Relaxed structures from a DFT study of the etch step (*Si)(*SiH)2Si(OCH3) + HCl(g) → (*Si)(*SiH)SiCl(OCH3) + *SiH2 (HCl breaking the Si-Si chain bond) on Si(110), with one H on each top Si atom

They can include metastable forms, forms that only their symmetry keeps from distorting, and reference structures, such as a clean host or a free molecule. Many lattices were held, and may come from another functional. Learned potentials proposed many of the starting structures, and made any amorphous part.

A slab (1 C, 26 H, 1 O and 60 Si atoms), relaxed in r2SCAN+rVV10 with the first 24 atoms held:
88
Lattice="11.531 0 0 0 10.8715 0 0 0 25" pbc="T T F"
H 0 0.874 6
H 3.844 0.874 6
H 7.687 0.874 6
H 1.922 3.203 6
H 5.766 3.203 6
H 9.609 3.203 6
H 0 6.309 6
H 3.844 6.309 6
H 7.687 6.309 6
H 1.922 8.639 6
H 5.766 8.639 6
H 9.609 8.639 6
Si 0 0 7.214
Si 3.844 0 7.214
Si 7.687 0 7.214
Si 1.922 4.077 7.214
Si 5.766 4.077 7.214
Si 9.609 4.077 7.214
Si 0 5.436 7.214
Si 3.844 5.436 7.214
Si 7.687 5.436 7.214
Si 1.922 9.513 7.214
Si 5.766 9.513 7.214
Si 9.609 9.513 7.214
Si 0 1.359 9.127
Si 3.843 1.358 9.128
Si 7.688 1.358 9.128
Si 1.922 2.717 9.128
Si 5.765 2.714 9.119
Si 9.609 2.717 9.127
Si 0 6.794 9.127
Si 3.843 6.797 9.125
Si 7.688 6.797 9.125
Si 1.921 8.153 9.127
Si 5.766 8.154 9.128
Si 9.611 8.154 9.126
Si 0 0 11.045
Si 1.923 4.076 11.046
Si 5.766 4.083 11.025
Si 9.609 4.076 11.045
Si 0 5.432 11.044
Si 3.843 5.437 11.041
Si 7.688 5.436 11.041
Si 1.921 9.51 11.045
Si 5.766 9.514 11.046
Si 9.611 9.51 11.045
Si 3.842 10.869 11.046
Si 7.69 10.869 11.046
Si 5.766 2.714 12.928
Si 0 1.359 12.964
Si 3.843 1.358 12.964
Si 7.689 1.358 12.965
Si 1.923 2.717 12.965
Si 9.609 2.717 12.965
Si 0 6.787 12.963
Si 3.848 6.795 12.96
Si 7.683 6.795 12.959
Si 1.92 8.146 12.96
Si 9.611 8.146 12.96
Si 5.765 8.159 12.967
Si 5.767 4.059 14.84
Si 1.926 4.085 14.874
Si 9.607 4.085 14.874
Si 0 5.421 14.875
Si 3.85 5.425 14.869
Si 7.683 5.426 14.868
Si 1.923 9.515 14.864
Si 5.766 9.529 14.878
Si 9.608 9.515 14.864
Si 0 10.854 14.866
Si 3.839 10.863 14.876
Si 7.692 10.863 14.876
H 0 0.851 16.083
H 3.811 0.852 16.095
H 7.72 0.851 16.096
O 5.772 2.948 16.073
H 1.928 3.212 16.088
H 9.605 3.212 16.088
H 0 6.297 16.086
H 3.846 6.306 16.079
H 7.688 6.309 16.076
H 1.919 8.644 16.079
H 9.612 8.644 16.08
H 5.766 8.654 16.09
C 5.778 3.309 17.447
H 4.851 3.826 17.723
H 6.63 3.958 17.684
H 5.86 2.391 18.032

A slab (1 C, 1 Cl, 27 H, 1 O and 60 Si atoms), relaxed in r2SCAN+rVV10 with the first 24 atoms held:
90
Lattice="11.531 0 0 0 10.8715 0 0 0 27.5" pbc="T T F"
H 0 0.874 6
H 3.844 0.874 6
H 7.687 0.874 6
H 1.922 3.203 6
H 5.766 3.203 6
H 9.609 3.203 6
H 0 6.309 6
H 3.844 6.309 6
H 7.687 6.309 6
H 1.922 8.639 6
H 5.766 8.639 6
H 9.609 8.639 6
Si 0 0 7.214
Si 3.844 0 7.214
Si 7.687 0 7.214
Si 1.922 4.077 7.214
Si 5.766 4.077 7.214
Si 9.609 4.077 7.214
Si 0 5.436 7.214
Si 3.844 5.436 7.214
Si 7.687 5.436 7.214
Si 1.922 9.513 7.214
Si 5.766 9.513 7.214
Si 9.609 9.513 7.214
Si 0 1.358 9.128
Si 3.843 1.357 9.128
Si 7.688 1.358 9.128
Si 1.922 2.716 9.127
Si 5.765 2.713 9.118
Si 9.609 2.717 9.127
Si -0.001 6.796 9.126
Si 3.843 6.799 9.123
Si 7.688 6.798 9.125
Si 1.92 8.154 9.126
Si 5.766 8.155 9.127
Si 9.609 8.155 9.126
Si -0.001 0 11.047
Si 3.842 0 11.049
Si 7.688 0.001 11.048
Si 1.921 4.077 11.044
Si 5.766 4.084 11.022
Si 9.608 4.077 11.044
Si -0.001 5.434 11.042
Si 3.843 5.436 11.037
Si 7.688 5.438 11.041
Si 1.921 9.511 11.044
Si 5.765 9.516 11.045
Si 9.609 9.512 11.045
Si 5.765 2.721 12.929
Si 3.844 1.363 12.967
Si 7.687 1.362 12.967
Si 11.53 1.359 12.966
Si 1.921 2.718 12.963
Si 9.608 2.72 12.964
Si 3.849 6.797 12.953
Si 7.681 6.792 12.963
Si 11.53 6.79 12.96
Si 1.92 8.147 12.959
Si 9.608 8.147 12.959
Si 5.767 8.161 12.968
Si 1.916 4.086 14.874
Si 5.772 4.054 14.852
Si 9.606 4.086 14.874
Si 3.848 5.415 14.854
Si 7.683 5.429 14.879
Si 11.527 5.428 14.872
Si 1.925 9.516 14.863
Si 5.764 9.532 14.876
Si 9.606 9.515 14.864
Si -0.001 10.853 14.868
Si 3.839 10.868 14.878
Si 7.692 10.866 14.877
H 0.001 0.849 16.085
H 7.72 0.85 16.099
H 3.811 0.852 16.1
O 5.77 2.925 16.062
H 1.921 3.219 16.092
H 9.614 3.211 16.086
H 3.819 6.32 16.055
H 7.688 6.311 16.087
H 11.529 6.3 16.086
H 1.924 8.644 16.078
H 9.607 8.644 16.079
H 5.765 8.655 16.087
C 5.71 3.239 17.449
H 4.871 6.689 17.525
H 4.75 3.703 17.705
H 6.517 3.92 17.74
H 5.812 2.305 18.004
Cl 5.455 6.84 18.662

A slab (1 C, 1 Cl, 27 H, 1 O and 60 Si atoms), relaxed in r2SCAN+rVV10 with the first 24 atoms held:
90
Lattice="11.531 0 0 0 10.8715 0 0 0 27.5" pbc="T T F"
H 0 0.874 6
H 3.844 0.874 6
H 7.687 0.874 6
H 1.922 3.203 6
H 5.766 3.203 6
H 9.609 3.203 6
H 0 6.309 6
H 3.844 6.309 6
H 7.687 6.309 6
H 1.922 8.639 6
H 5.766 8.639 6
H 9.609 8.639 6
Si 0 0 7.214
Si 3.844 0 7.214
Si 7.687 0 7.214
Si 1.922 4.077 7.214
Si 5.766 4.077 7.214
Si 9.609 4.077 7.214
Si 0 5.436 7.214
Si 3.844 5.436 7.214
Si 7.687 5.436 7.214
Si 1.922 9.513 7.214
Si 5.766 9.513 7.214
Si 9.609 9.513 7.214
Si 3.856 1.367 9.124
Si 7.68 1.362 9.136
Si 11.514 1.375 9.11
Si 1.923 2.704 9.114
Si 9.596 2.723 9.122
Si 0.003 6.794 9.118
Si 3.854 6.79 9.119
Si 7.683 6.782 9.138
Si 9.607 8.145 9.118
Si 1.928 8.154 9.123
Si 5.772 8.155 9.124
Si 5.766 2.734 9.167
Si 3.864 0.027 11.049
Si 11.507 0.032 11.024
Si 1.928 4.052 11.026
Si 0.008 5.404 11.009
Si 3.838 5.417 11.025
Si 5.779 9.527 11.032
Si 9.604 9.511 11.024
Si 1.909 9.591 10.984
Si 7.7 0.011 11.063
Si 9.605 4.057 11.053
Si 7.682 5.411 11.06
Si 5.769 4.054 11.152
Si 3.745 6.912 12.815
Si 0.015 6.811 12.868
Si 5.736 8.137 12.915
Si 9.6 8.095 12.893
Si 1.857 8.253 12.871
Si 3.864 1.348 13.008
Si 7.727 1.298 13.045
Si 0.007 1.363 12.965
Si 1.942 2.709 12.958
Si 9.619 2.721 12.994
Si 7.652 6.762 12.971
Si 5.811 2.672 13.117
H 5.034 5.03 14.504
Si 3.692 5.654 14.738
Si 1.939 4.128 14.822
Si 0.062 5.507 14.789
Si 5.746 9.436 14.849
Si 9.66 9.393 14.811
Si 1.904 9.515 14.847
Si 9.708 4.159 14.855
Si 7.726 10.674 14.888
Si 3.848 10.814 14.887
Si 11.507 10.836 14.85
Si 7.766 5.481 14.951
Si 6.281 3.674 15.259
O 7.309 2.565 15.936
H 0.076 6.38 16.002
H 3.785 6.491 15.963
H 5.718 8.539 16.044
H 9.723 8.517 16.02
H 1.878 8.584 16.016
H 3.858 0.797 16.113
H 11.448 0.816 16.079
H 1.934 3.327 16.079
H 9.879 3.334 16.081
H 7.821 6.405 16.124
H 7.803 0.354 16.257
Cl 4.863 3.72 16.82
C 7.68 2.576 17.31
H 8.588 1.978 17.419
H 7.885 3.594 17.662
H 6.882 2.144 17.919

A slab (1 C, 1 Cl, 27 H, 1 O and 60 Si atoms), relaxed in r2SCAN+rVV10 with the first 24 atoms held:
90
Lattice="11.531 0 0 0 10.8715 0 0 0 27.5" pbc="T T F"
H 0 0.874 6
H 3.844 0.874 6
H 7.687 0.874 6
H 1.922 3.203 6
H 5.766 3.203 6
H 9.609 3.203 6
H 0 6.309 6
H 3.844 6.309 6
H 7.687 6.309 6
H 1.922 8.639 6
H 5.766 8.639 6
H 9.609 8.639 6
Si 0 0 7.214
Si 3.844 0 7.214
Si 7.687 0 7.214
Si 1.922 4.077 7.214
Si 5.766 4.077 7.214
Si 9.609 4.077 7.214
Si 0 5.436 7.214
Si 3.844 5.436 7.214
Si 7.687 5.436 7.214
Si 1.922 9.513 7.214
Si 5.766 9.513 7.214
Si 9.609 9.513 7.214
Si 0 1.359 9.126
Si 3.843 1.359 9.127
Si 7.688 1.358 9.127
Si 1.922 2.717 9.127
Si 5.766 2.714 9.121
Si 9.609 2.717 9.126
Si 0.001 6.795 9.126
Si 3.843 6.797 9.124
Si 7.689 6.797 9.125
Si 1.921 8.154 9.126
Si 5.766 8.153 9.125
Si 9.611 8.153 9.125
Si 0 0.001 11.045
Si 3.842 0 11.047
Si 7.69 0 11.046
Si 1.921 4.075 11.045
Si 5.765 4.081 11.03
Si 9.609 4.076 11.044
Si 0 5.433 11.043
Si 3.842 5.435 11.038
Si 7.687 5.435 11.039
Si 1.921 9.513 11.043
Si 5.766 9.517 11.04
Si 9.611 9.512 11.043
Si 5.767 2.718 12.94
Si 0 1.36 12.966
Si 3.845 1.361 12.966
Si 7.689 1.36 12.965
Si 1.923 2.719 12.966
Si 9.609 2.72 12.965
Si 0 6.789 12.962
Si 3.845 6.794 12.954
Si 7.685 6.794 12.957
Si 1.92 8.148 12.956
Si 9.61 8.148 12.957
Si 5.765 8.153 12.954
Si 1.923 4.09 14.874
Si 5.763 4.066 14.853
Si 9.604 4.089 14.875
Si 3.846 5.432 14.866
Si 7.681 5.43 14.87
Si 11.529 5.425 14.874
Si 1.922 9.512 14.865
Si 5.765 9.537 14.851
Si 9.608 9.512 14.865
Si -0.001 10.854 14.869
Si 3.835 10.865 14.878
Si 7.695 10.866 14.878
H -0.001 0.85 16.086
H 3.822 0.848 16.1
H 7.704 0.85 16.099
O 5.756 2.972 16.098
H 1.928 3.217 16.089
H 9.602 3.215 16.088
H 3.834 6.322 16.069
H 7.692 6.319 16.074
H 11.529 6.302 16.084
H 1.923 8.64 16.079
H 5.767 8.647 16.059
H 9.608 8.641 16.08
C 5.658 3.372 17.462
H 5.712 7.533 17.527
H 4.707 3.883 17.656
H 6.477 4.045 17.738
H 5.712 2.472 18.076
Cl 5.707 6.997 18.696

A slab (1 C, 1 Cl, 27 H, 1 O and 60 Si atoms), relaxed in r2SCAN+rVV10 with the first 24 atoms held:
90
Lattice="11.531 0 0 0 10.8715 0 0 0 27.5" pbc="T T F"
H 0 0.874 6
H 3.844 0.874 6
H 7.687 0.874 6
H 1.922 3.203 6
H 5.766 3.203 6
H 9.609 3.203 6
H 0 6.309 6
H 3.844 6.309 6
H 7.687 6.309 6
H 1.922 8.639 6
H 5.766 8.639 6
H 9.609 8.639 6
Si 0 0 7.214
Si 3.844 0 7.214
Si 7.687 0 7.214
Si 1.922 4.077 7.214
Si 5.766 4.077 7.214
Si 9.609 4.077 7.214
Si 0 5.436 7.214
Si 3.844 5.436 7.214
Si 7.687 5.436 7.214
Si 1.922 9.513 7.214
Si 5.766 9.513 7.214
Si 9.609 9.513 7.214
Si 0.001 1.36 9.126
Si 3.843 1.359 9.127
Si 7.688 1.359 9.128
Si 1.922 2.718 9.127
Si 5.765 2.715 9.121
Si 9.61 2.717 9.126
Si 0 6.794 9.126
Si 3.843 6.797 9.125
Si 7.688 6.798 9.122
Si 1.921 8.154 9.126
Si 5.765 8.154 9.126
Si 9.611 8.154 9.125
Si 0.001 0.002 11.044
Si 3.842 0 11.047
Si 7.689 0 11.047
Si 1.922 4.076 11.046
Si 5.765 4.08 11.031
Si 9.609 4.076 11.044
Si 0 5.433 11.043
Si 3.843 5.436 11.041
Si 7.687 5.434 11.033
Si 1.921 9.512 11.043
Si 5.765 9.517 11.042
Si 9.611 9.515 11.041
Si 5.766 2.713 12.939
Si 7.684 6.804 12.941
Si 0.001 1.358 12.966
Si 3.842 1.357 12.968
Si 7.688 1.355 12.97
Si 1.923 2.719 12.967
Si 9.608 2.716 12.963
Si 0.001 6.791 12.96
Si 3.847 6.797 12.956
Si 1.921 8.15 12.958
Si 5.764 8.161 12.961
Si 9.613 8.151 12.955
Si 5.761 4.067 14.848
Si 7.685 5.422 14.835
Si 1.926 4.09 14.875
Si 9.611 4.087 14.87
Si 0.001 5.428 14.873
Si 3.847 5.435 14.869
Si 1.923 9.514 14.866
Si 5.763 9.525 14.874
Si 9.606 9.513 14.865
Si 3.839 10.862 14.88
Si 7.689 10.86 14.883
Si 11.53 10.853 14.869
H 7.701 6.323 16.036
H 7.711 0.849 16.102
H 3.819 0.853 16.098
H 11.529 0.851 16.085
O 5.777 2.99 16.107
H 1.925 3.219 16.089
H 9.594 3.222 16.089
H 3.844 6.319 16.076
H 11.527 6.302 16.085
H 1.918 8.639 16.078
H 5.759 8.64 16.079
H 9.611 8.634 16.076
C 5.763 3.408 17.468
H 7.337 7.171 17.567
H 4.875 4.013 17.688
H 6.658 3.993 17.71
H 5.747 2.513 18.092
Cl 7.163 7.561 18.781

A slab (1 C, 1 Cl, 27 H, 1 O and 60 Si atoms), relaxed in r2SCAN+rVV10 with the first 24 atoms held:
90
Lattice="11.531 0 0 0 10.8715 0 0 0 27.5" pbc="T T F"
H 0 0.874 6
H 3.844 0.874 6
H 7.687 0.874 6
H 1.922 3.203 6
H 5.766 3.203 6
H 9.609 3.203 6
H 0 6.309 6
H 3.844 6.309 6
H 7.687 6.309 6
H 1.922 8.639 6
H 5.766 8.639 6
H 9.609 8.639 6
Si 0 0 7.214
Si 3.844 0 7.214
Si 7.687 0 7.214
Si 1.922 4.077 7.214
Si 5.766 4.077 7.214
Si 9.609 4.077 7.214
Si 0 5.436 7.214
Si 3.844 5.436 7.214
Si 7.687 5.436 7.214
Si 1.922 9.513 7.214
Si 5.766 9.513 7.214
Si 9.609 9.513 7.214
Si -0.001 1.359 9.125
Si 3.846 1.359 9.127
Si 7.686 1.359 9.127
Si 1.922 2.715 9.121
Si 5.765 2.719 9.13
Si 9.608 2.716 9.123
Si 0 6.797 9.123
Si 3.845 6.796 9.125
Si 7.686 6.796 9.126
Si 1.923 8.154 9.126
Si 5.765 8.155 9.126
Si 9.607 8.153 9.126
Si 3.847 0.002 11.046
Si 7.685 0.002 11.047
Si 1.922 4.077 11.032
Si 9.609 4.078 11.036
Si 0.001 5.435 11.037
Si 3.843 5.435 11.041
Si 7.685 5.433 11.042
Si 1.925 9.517 11.04
Si 5.766 9.512 11.047
Si 9.605 9.513 11.042
Si -0.001 10.869 11.04
Si 5.763 4.078 11.053
Si 1.922 2.719 12.945
Si 9.612 2.716 12.949
Si 0.003 6.802 12.946
Si 0.002 1.358 12.955
Si 3.843 1.36 12.967
Si 7.687 1.362 12.967
Si 5.764 2.722 12.983
Si 3.842 6.793 12.958
Si 7.683 6.79 12.961
Si 9.608 8.149 12.956
Si 1.923 8.157 12.955
Si 5.763 8.152 12.967
Si 9.634 4.094 14.846
Si 1.913 4.081 14.85
Si 5.759 4.093 14.903
Si 0.012 5.443 14.852
Si 3.831 5.431 14.875
Si 7.7 5.424 14.877
Si 1.92 9.518 14.866
Si 5.761 9.522 14.874
Si 9.613 9.515 14.863
Si 0 10.862 14.864
Si 3.838 10.862 14.876
Si 7.691 10.853 14.867
H 1.876 3.192 16.045
H 7.706 0.842 16.087
H 3.827 0.855 16.092
H 11.526 0.86 16.08
H 9.677 3.213 16.054
H 0.009 6.305 16.072
H 3.818 6.306 16.087
H 7.724 6.305 16.085
H 1.914 8.643 16.077
H 9.618 8.644 16.078
H 5.764 8.65 16.088
O 5.696 3.131 16.283
H 7.673 3.137 16.959
C 6.656 3.223 17.346
H 4.261 3.041 17.358
H 6.545 4.169 17.885
H 6.463 2.398 18.033
Cl 3.492 3.047 18.418

A slab (1 C, 1 Cl, 27 H, 1 O and 60 Si atoms), relaxed in r2SCAN+rVV10 with the first 24 atoms held:
90
Lattice="11.531 0 0 0 10.8715 0 0 0 27.5" pbc="T T F"
H 0 0.874 6
H 3.844 0.874 6
H 7.687 0.874 6
H 1.922 3.203 6
H 5.766 3.203 6
H 9.609 3.203 6
H 0 6.309 6
H 3.844 6.309 6
H 7.687 6.309 6
H 1.922 8.639 6
H 5.766 8.639 6
H 9.609 8.639 6
Si 0 0 7.214
Si 3.844 0 7.214
Si 7.687 0 7.214
Si 1.922 4.077 7.214
Si 5.766 4.077 7.214
Si 9.609 4.077 7.214
Si 0 5.436 7.214
Si 3.844 5.436 7.214
Si 7.687 5.436 7.214
Si 1.922 9.513 7.214
Si 5.766 9.513 7.214
Si 9.609 9.513 7.214
Si 0 1.362 9.124
Si 3.845 1.362 9.123
Si 7.687 1.362 9.123
Si 1.923 2.718 9.126
Si 5.766 2.72 9.137
Si 9.608 2.718 9.125
Si 0 6.795 9.125
Si 3.845 6.795 9.124
Si 7.685 6.795 9.124
Si 1.922 8.152 9.125
Si 5.765 8.153 9.125
Si 9.609 8.152 9.125
Si 0 0.003 11.041
Si 3.845 0.002 11.036
Si 7.687 0.001 11.035
Si 1.923 4.077 11.043
Si 9.608 4.077 11.042
Si 0 5.431 11.038
Si 3.846 5.435 11.041
Si 7.684 5.435 11.04
Si 1.921 9.516 11.039
Si 5.766 9.517 11.04
Si 9.611 9.516 11.039
Si 5.765 4.075 11.071
Si 3.85 6.808 12.944
Si 7.682 6.808 12.943
Si 0 1.361 12.961
Si 3.84 1.352 12.958
Si 7.693 1.352 12.956
Si 1.923 2.718 12.96
Si 5.766 2.705 13.004
Si 9.608 2.718 12.96
Si 0 6.788 12.953
Si 1.918 8.149 12.95
Si 9.615 8.15 12.95
Si 5.766 8.175 12.97
Si 1.926 4.091 14.866
Si 5.766 4.098 14.912
Si 9.605 4.09 14.866
Si -0.001 5.425 14.866
Si 3.838 5.449 14.852
Si 7.694 5.449 14.851
Si 1.916 9.507 14.86
Si 5.767 9.539 14.892
Si 9.616 9.508 14.86
Si 0.001 10.856 14.863
Si 3.825 10.858 14.862
Si 7.708 10.86 14.861
H 3.762 0.891 16.045
H 7.773 0.895 16.042
H 3.808 6.345 16.05
H 7.724 6.347 16.047
H 0 0.851 16.081
H 1.937 3.226 16.085
H 9.592 3.225 16.085
H -0.001 6.301 16.077
H 1.911 8.636 16.074
H 5.768 8.645 16.087
H 9.619 8.639 16.075
O 5.768 3.217 16.348
H 5.768 1.479 17.234
C 5.777 3.994 17.561
H 4.882 4.621 17.626
H 6.665 4.632 17.606
Cl 5.773 0.592 18.184
H 5.791 3.304 18.404

A slab (1 C, 1 Cl, 27 H, 1 O and 60 Si atoms), relaxed in r2SCAN+rVV10 with the first 24 atoms held:
90
Lattice="11.531 0 0 0 10.8715 0 0 0 27.5" pbc="T T F"
H 0 0.874 6
H 3.844 0.874 6
H 7.687 0.874 6
H 1.922 3.203 6
H 5.766 3.203 6
H 9.609 3.203 6
H 0 6.309 6
H 3.844 6.309 6
H 7.687 6.309 6
H 1.922 8.639 6
H 5.766 8.639 6
H 9.609 8.639 6
Si 0 0 7.214
Si 3.844 0 7.214
Si 7.687 0 7.214
Si 1.922 4.077 7.214
Si 5.766 4.077 7.214
Si 9.609 4.077 7.214
Si 0 5.436 7.214
Si 3.844 5.436 7.214
Si 7.687 5.436 7.214
Si 1.922 9.513 7.214
Si 5.766 9.513 7.214
Si 9.609 9.513 7.214
Si 0.017 1.375 9.11
Si 3.85 1.362 9.136
Si 7.676 1.367 9.123
Si 1.935 2.723 9.122
Si 9.608 2.703 9.113
Si 3.847 6.783 9.138
Si 7.677 6.79 9.119
Si 11.528 6.793 9.118
Si 1.924 8.145 9.118
Si 5.759 8.155 9.124
Si 9.604 8.154 9.122
Si 5.765 2.734 9.165
Si 0.024 0.032 11.025
Si 7.668 0.027 11.048
Si 9.602 4.052 11.025
Si 7.692 5.417 11.025
Si 11.522 5.403 11.009
Si 1.927 9.51 11.024
Si 5.752 9.528 11.03
Si 9.623 9.59 10.984
Si 3.831 0.01 11.062
Si 1.925 4.056 11.054
Si 5.761 4.054 11.147
Si 3.847 5.41 11.059
Si 7.785 6.911 12.815
Si 11.515 6.81 12.868
Si 1.93 8.094 12.893
Si 5.794 8.136 12.912
Si 9.673 8.253 12.872
Si 3.805 1.296 13.045
Si 7.668 1.346 13.008
Si 11.524 1.362 12.967
Si 1.913 2.719 12.995
Si 9.589 2.71 12.958
Si 3.879 6.762 12.969
Si 5.721 2.671 13.11
H 6.494 5.029 14.503
Si 7.836 5.653 14.739
Si 9.592 4.129 14.823
Si 11.468 5.508 14.789
Si 1.87 9.391 14.812
Si 5.783 9.432 14.847
Si 9.624 9.513 14.85
Si 1.824 4.161 14.855
Si 3.766 5.481 14.948
Si 3.804 10.671 14.887
Si 0.021 10.834 14.853
Si 7.679 10.812 14.889
Si 5.252 3.673 15.247
O 4.216 2.567 15.918
H 11.453 6.381 16.002
H 7.735 6.487 15.965
H 1.809 8.511 16.019
H 5.812 8.53 16.039
H 9.648 8.579 16.016
H 0.08 0.813 16.082
H 7.666 0.793 16.115
H 1.652 3.342 16.086
H 9.599 3.324 16.077
H 3.719 6.406 16.12
H 3.729 0.351 16.256
Cl 6.666 3.706 16.813
C 3.84 2.576 17.29
H 2.915 2.006 17.391
H 3.665 3.597 17.652
H 4.621 2.115 17.899
